{"compound": "single Zn adatom on Si(100)-(2×1), with one OH and one H on each dimer, and every OH on the same side of the row", "method": "r²SCAN+rVV10", "distance to the nearest H atom (at the easiest hop's saddle) [Å]": 2.94, "height above the clean surface's outermost atom (at the easiest hop's saddle) [Å]": 1.60, "Bader charge (at the easiest hop's saddle) [e]": 0.02, "magnitude of its Hirshfeld spin moment (at the easiest hop's saddle) [μB]": 0.00}
{"compound": "a-InGaZnO4 obtained at a quenching rate of 270 K ps⁻¹", "system": "O atom (bonded to 3 In and 1 Ga; 2.77 Å from the defect) at an O vacancy with one H 3.6 Å away (charge -1; as H on metal; the missing O was bonded to 2 In and 1 Ga; the metals nearest to the vacant site are Zn at 1.5 Å, In at 1.9 Å, Zn at 2.1 Å, Zn at 2.6 Å and Ga at 3.0 Å)", "method": "r²SCAN", "remark": "such values missed their lab check; a learned potential made the glass; metals trap two of the electrons, and in HSE06 such forms are almost never as stable as charge +1; includes a lasting rearrangement of the glass", "quadrupole coupling C_Q of ¹⁷O [MHz]": -1.64, "field-gradient asymmetry η": 0.76}
{"compound": "the gas-phase dissociation Cr(CO)5(CNMe) → Cr(CO)4(CNMe) + CO", "system": "CNMe: methyl isocyanide", "method": "B2GP-PLYP-D3(BJ)//ωB97X-D3(BJ)", "remark": "not checked against measurements", "bond dissociation energy at 0 K [eV]": 2.00}
{"compound": "cubic RhAl", "space_group": "Pm-3m", "system": "Co substituting for Rh at the (110) antiphase boundary, with a shift of 1/2[1-11], after sliding sideways from the ideal structure", "method": "PBEsol on r²SCAN geometries", "remark": "not checked against measurements; this method finds another magnetic state", "segregation energy (on the site nearest the fault plane, negative if bound) [eV]": 0.088, "segregation energy (on the lowest site near the fault, negative if bound) [eV]": 0.030}
{"compound": "gas-phase ligand exchange Rh(EtCp)(CO)2 + AlCl3 → RhCl(CO)2 + Al(EtCp)Cl2", "method": "transition-state theory with Eckart tunneling on PBE0-D3(BJ)//ωB97X-D3(BJ)", "remark": "not checked against measurements; in ωB97M-V at 300 °C it's limited by the products' separation, so only an upper bound", "log10 of the rate constant in cm³ molecule⁻¹ s⁻¹ (100 °C, high-pressure limit)": -28.1, "log10 of the rate constant in cm³ molecule⁻¹ s⁻¹ (200 °C, high-pressure limit)": -23.9, "log10 of the rate constant in cm³ molecule⁻¹ s⁻¹ (300 °C, high-pressure limit)": -21.2, "log10 of the rate constant in cm³ molecule⁻¹ s⁻¹ (400 °C, high-pressure limit)": -19.3}
{"compound": "gas-phase oxidative addition Rh(C2H4)Cp + SiHCl3 → RhH(SiCl3)(C2H4)Cp", "method": "transition-state theory with Eckart tunneling on ωB97M-V//ωB97X-D3(BJ)", "remark": "this method missed its lab check on rates; overstated, as the saddle lies below the reactants; may be far slower at low pressure", "log10 of the rate constant in cm³ molecule⁻¹ s⁻¹ (100 °C, high-pressure limit)": -12.3, "log10 of the rate constant in cm³ molecule⁻¹ s⁻¹ (200 °C, high-pressure limit)": -12.9, "log10 of the rate constant in cm³ molecule⁻¹ s⁻¹ (300 °C, high-pressure limit)": -13.3, "log10 of the rate constant in cm³ molecule⁻¹ s⁻¹ (400 °C, high-pressure limit)": -13.6}
{"compound": "orthorhombic NiSi", "space_group": "Pnma", "system": "C_i, another low site, C next to 4 Si and 2 Ni, host Ni displaced off the lattice sites, 0.78 Å from the nearest ideal Ni site", "method": "r²SCAN", "remark": "rough, from a coarse k-mesh", "relaxation volume [Å³]": 7.7}
{"compound": "Co substituted for Si at the (211) twin boundary of C11b-type WSi2", "system": "substituting on the most open Si site, one solute atom per 0.85 nm²", "method": "r²SCAN", "remark": "not checked against measurements; may not be fully relaxed", "segregation energy from a substitutional site in bulk WSi2 (negative if bound) [eV]": -1.03}
{"compound": "interstitially incorporated H close to where the Al2O3 film meets the 4H-SiC(0001) substrate", "system": "2.5 Å into the 4H-SiC from interface 2, the C face, (000-1), of 4H-SiC against Al2O3, bonded to 1 C + 1 Si at charge +1, bonded to 1 C at charge -1", "method": "HSE", "remark": "one site in one model", "net spin moment (charge state -1) [μB]": 0.00, "length of the H atom's shortest bond, to C (charge state -1) [Å]": 1.085, "intrinsic atomic orbital (IAO) charge of the H atom (charge state -1) [e]": 0.16}
{"compound": "hexagonal GaN", "system": "Ca_Ga-Li_i pair, charge +1, spin 1/2, about Cs symmetry, nucleus: Ga with 4 N at 1.91 to 2.00 Å, 2.0 Å from the atom with the most spin", "method": "PBEsol on HSE06 geometries", "remark": "the isotropic part lacks core polarization", "isotropic ⁶⁹Ga hyperfine coupling a [MHz]": -48.2, "axial ⁶⁹Ga hyperfine coupling b (A∥ = a + 2b) [MHz]": -2.28}
{"compound": "nitrogen on the oxygen site with added hydrogen near the interface of a-SiO2 on a-InGaZnO4", "system": "3.0 Å into the amorphous InGaZnO4 from interface 1", "method": "r²SCAN", "remark": "one site in one model; includes a wider rearrangement of the stack; an unsure charge correction; the passivant doesn't stay bonded at the defect; not checked against measurements", "binding energy (positive if bound) relative to interstitial H 6.0 Å into the amorphous InGaZnO4 (Fermi level at the VBM of amorphous InGaZnO4) [eV]": 0.16, "binding energy (positive if bound) relative to interstitial H 6.0 Å into the amorphous InGaZnO4 (Fermi level at mid-gap of amorphous InGaZnO4) [eV]": 0.16}
{"compound": "non-crystalline SiO2 with 1 mol of OH per 6 mol of Si (simulation cell Si36O75H6)", "system": "reaction Si-OH + H2S → Si-SH + H2O of one molecule with one Si-OH bond, at one 1.62 Å bond picked as typical, with the attacked Si bonded to 4 O, and the leaving O to 1 H and 1 Si at an angle of 114° to the bond, in the product", "method": "r²SCAN+rVV10", "remark": "the glass is a bond-switching model", "Bader charge of the attacked Si [e]": 3.13, "Bader charge of the molecule's S [e]": -0.66}
{"compound": "clean TiN(100) surface", "system": "Si atom (bonded to 2 Cl, and to N and Ti of the surface) of intact adsorbed SiCl2, coverage 0.86 per nm²", "method": "r²SCAN ΔSCF on r²SCAN+rVV10 geometries", "remark": "not checked against measurements", "core-level Si 2p3/2 binding-energy shift (relative to Si bonded to 2 Cl in gaseous SiCl2, after adding the adsorbate-free surface's work function) [eV]": -5.34, "initial-state part of the Si 2p3/2 shift (relative to Si bonded to 2 Cl in gaseous SiCl2, after adding the adsorbate-free surface's work function) [eV]": -1.80, "final-state (screening) part of the Si 2p3/2 shift (relative to Si bonded to 2 Cl in gaseous SiCl2, after adding the adsorbate-free surface's work function) [eV]": -3.54}
{"compound": "amorphous oxide of Ga and Zn in the atomic ratio 1:5", "system": "Zn atom (bonded to 5 O; 3.78 Å from the defect) at an O vacancy holding two H (charge 0; as two H on metals; the missing O was bonded to 4 Zn; nearest metals Zn at 2.0 Å, Zn at 2.1 Å, Zn at 2.4 Å, Zn at 2.8 Å and Zn at 2.9 Å)", "method": "HSE06 on r²SCAN geometries", "remark": "such values missed their lab check; a learned potential made the glass; includes a lasting rearrangement of the glass", "quadrupole coupling C_Q of ⁶⁷Zn [MHz]": 26.1}
{"compound": "(0001) surface of β-Si3N4 bearing 6.0 NH2 and 6.0 NH per square nanometer", "system": "band of the symmetric Hf-N stretch of NH2 bonded to Hf (one mode per cell) at the reacting site after the step N-Hf(NH2)(NEtMe)2* + NH3 → N-Hf(NH2)2(NEtMe)* + HNEtMe (earlier: Hf(NEtMe)4 binds at N-H and loses NEtMe as HNEtMe, then NH3 replaces the grafted group's NEtMe with NH2, releasing HNEtMe), 1.5 nm² cell", "method": "r²SCAN+rVV10", "remark": "such values missed their lab check in r2SCAN+rVV10; the product may have lower forms; less sure, as it couples to atoms that were held", "harmonic wavenumber [cm-1]": 594, "harmonic wavenumber with D in place of H [cm-1]": 555}
{"compound": "a shorted capacitor of polar (Pca21) ZrO2 (111) between Au(111) electrodes", "system": "6 cation planes thick, fcc Au strained to fit the film, abrupt single-domain model, polarization counted from cubic fluorite, planes counted from the interface that the polarization points away from", "method": "r²SCAN+rVV10", "remark": "not checked against measurements; the electrode is strained by up to 6.8%; an electrode reconstructed", "density of states at the Fermi level in cation plane 1 [per eV per cation]": 0.011, "density of states at the Fermi level in cation plane 2 [per eV per cation]": 0.00068, "density of states at the Fermi level in cation plane 3 [per eV per cation]": 3.9e-05, "density of states at the Fermi level in cation plane 4 [per eV per cation]": 7.6e-05, "density of states at the Fermi level in cation plane 5 [per eV per cation]": 0.0012, "density of states at the Fermi level in cation plane 6 [per eV per cation]": 0.026}
{"compound": "monoclinic HfO2", "space_group": "P2_1/c", "system": "Ni_Hf, charge -2, 2 unpaired electrons, no free-carrier scattering, 1e20 defects/cm³, averaged over directions", "method": "PBEsol (partly with r²SCAN force constants) + T-matrix and Boltzmann transport", "remark": "the same calculation in r2SCAN missed its lab check on dopants that give free carriers; leaves out scattering by the defect's spin or reorientation; the host's anharmonic force constants fit less well than usual", "lattice thermal conductivity at 300 K (with only the defect's mass change) [W/(m K)]": 12.5}
{"compound": "HfSiO4", "space_group": "I41/amd", "system": "La on Hf's site next to Y on Hf's site, charge 0, spin 1, about C1 symmetry, nucleus: Y with 8 O at 2.19 to 2.60 Å, part of the defect, 5.77 Å from the atom with the most spin", "method": "DD-PBE0 on HSE06 geometries", "remark": "the defect's images may have set the spin's place; the isotropic part lacks core polarization", "isotropic ⁸⁹Y hyperfine coupling a [MHz]": 4.53, "axial ⁸⁹Y hyperfine coupling b (A∥ = a + 2b) [MHz]": -0.94}
{"compound": "(Zn, Ge)-codoped w-GaN with Zn on 25% and Ge on 25% of cation sites", "system": "stress-free, one quasi-random Ga24Zn12Ge12N48 cell", "method": "r²SCAN+rVV10", "density [g/cm³]": 6.090, "effective polar phonon frequency (perpendicular to c) [cm-1]": 524, "effective polar phonon frequency (along c) [cm-1]": 514}
{"compound": "HfZrO4", "space_group": "Pc", "system": "Ta_Hf, polar orthorhombic phase, Hf and Zr in alternate (001) planes, charge -2, spin 1/2, about C1 symmetry, nucleus: Hf with 7 O at 2.06 to 2.44 Å, 3.13 Å from the atom with the most spin", "method": "HSE", "remark": "hardly checked against measurements for such a metal; this charge is never the stable one; the isotropic part lacks core polarization", "isotropic ¹⁷⁷Hf hyperfine coupling a [MHz]": 22.3, "axial ¹⁷⁷Hf hyperfine coupling b (A∥ = a + 2b) [MHz]": 3.78}
{"compound": "a-Si2N2O (1.7 NH2 nm⁻², 3.4 OH nm⁻², 3.4 NH nm⁻²)", "system": "etch step (*NH)2(*O)SiF + HCl(g) → (*NH)2SiClF + *OH (HCl breaking the Si-O back bond), at the Si that starts bonded to F at 1.59, O at 1.64, N at 1.69 and N at 1.71 Å, whose 1.64 Å bond breaks, 1.18 nm² cell", "method": "r²SCAN+rVV10", "remark": "one patch of a glass that a learned potential made; one site of one small amorphous model; the surface is metastable, as it has a lower form", "Hirshfeld charge of the reacting Si atom (at the transition state) [e]": 0.52, "Hirshfeld charge of the reacting Cl atom (at the transition state) [e]": -0.19, "Hirshfeld charge of the reacting H atom (at the transition state) [e]": 0.17}
{"compound": "wet-etch step in which acid hydrolysis with H3O⁺(aq) breaks the B-O bond of B(OH)2-OSi(OH)3 (model cluster for borosilicate glass)", "system": "4 further explicit waters, etchant at 1 mol/L, associative path", "method": "ωB97M-V/SMD//B3LYP-D4", "remark": "this method missed its lab check; the change with temperature is unreliable; probably too high, as the hydronium must stay beside the bond", "Gibbs energy barrier at 80 °C (largest rise from the reactants or any minimum reached first) [kJ/mol]": 75.2, "log10 of the Eyring rate per bond in s⁻¹ (80 °C, 1 mol/L of etchant)": 1.7, "Gibbs energy barrier at 160 °C (largest rise from the reactants or any minimum reached first) [kJ/mol]": 92.4, "log10 of the Eyring rate per bond in s⁻¹ (160 °C, 1 mol/L of etchant)": 1.8}
{"compound": "2H-MoTe2", "space_group": "P6_3/mmc", "system": "Pb_Mo", "method": "HSE", "remark": "spin-orbit coupling matters here, and is left out", "transition level above valence band (+1/0) [eV]": 0.19, "transition level below conduction band (+1/0) [eV]": 1.02, "transition level above valence band (0/-1) [eV]": 0.63, "transition level below conduction band (0/-1) [eV]": 0.58}
{"compound": "elementary step AlClI3* + * → AlClI2* + I* on NiAl(100) with Al termination", "method": "r²SCAN+rVV10//rev-vdW-DF2", "remark": "the same calculation in rev-vdW-DF2 missed its lab check; an adsorbate has partly split", "activation barrier from the adsorbed reactant [eV]": 0.05}